Calculated properties

crystal, system, theory, orientationally averaged effective hole mass (harmonic average) [m₀]
Bi₂Te₂Se, "free-standing 2D crystal, +2% biaxial strain in its plane", DFT (LDA), 0.554
α-germanium monoselenide, -1.5% uniaxial strain along [001], rev-vdW-DF2, 0.300